Simulation summary

SrHgPb (P3m1)
functional: r2SCAN
ρ_calc: 8.73 g/cm³
formation energy with respect to competing phases: 39 meV/atom
cohesion energy: 2.24 eV/atom
N(EF): 0.43 per eV per atom

Li2ZnSiO4 (Pc)
functional: r2SCAN
ρ_calc: 3.49 g/cm³
formation energy with respect to competing phases: -39 meV/atom
cohesion energy: 5.08 eV/atom

Sb2Se2S (R-3m)
functional: r2SCAN+rVV10
ρ_calc: 5.50 g/cm³
formation energy with respect to competing phases: 24 meV/atom
cohesion energy: 3.09 eV/atom

stannite Cu2HgSnSe4
functional: r2SCAN
ρ_calc: 6.41 g/cm³
formation energy with respect to competing phases: -2 meV/atom
cohesion energy: 3.04 eV/atom
N(EF): 0.01 per eV per atom
observed: density 6.45 g/cm³ (tetragonal, experimental density)

NaGaBr2Cl2 (Cmcm)
functional: r2SCAN+rVV10
ρ_calc: 3.00 g/cm³
formation energy with respect to competing phases: 37 meV/atom
cohesion energy: 3.06 eV/atom

KInSn2S6 (C2/m)
functional: r2SCAN+rVV10
ρ_calc: 3.52 g/cm³
cohesion energy: 3.69 eV/atom
observed: KInSn2S6 (trigonal): density 3.162 g/cm³ (100 K, calculated from X-ray cell)

mullite-type Bi2Fe4O9
functional: r2SCAN
ρ_calc: 6.42 g/cm³
observed: density 6530 kg/m³

CaMgSb (I4/mmm)
functional: r2SCAN
ρ_calc: 3.87 g/cm³
formation energy with respect to competing phases: 10 meV/atom
cohesion energy: 2.98 eV/atom
N(EF): 0.20 per eV per atom